Computed values

orthorhombic AlAu2Ti (Pmmn) by r2SCAN → enthalpy of formation -0.46 eV per atom
monoclinic vanadium tetraphosphide (C2/c) by r2SCAN → enthalpy of formation -0.45 eV per atom
monoclinic Ba2MnO3 (C2/c) by r2SCAN → enthalpy of formation -2.56 eV per atom
tetragonal cadmium diarsenide (I4_122) by r2SCAN → enthalpy of formation -0.15 eV per atom [expt.: formation enthalpy -4.2 kcal/mol (298 K)]
scheelite-type zirconium germanate by r²SCANh → enthalpy of formation -2.83 eV per atom
orthorhombic Au3Rh3Sc2 (Pmmm) by r2SCAN → enthalpy of formation -0.70 eV per atom
tetragonal AsGeNi2Sr (I4mm) by PBEsol → enthalpy of formation -0.64 eV per atom
Ge2TeSe (Pm) by r²SCAN+rVV10 → enthalpy of formation -0.10 eV per atom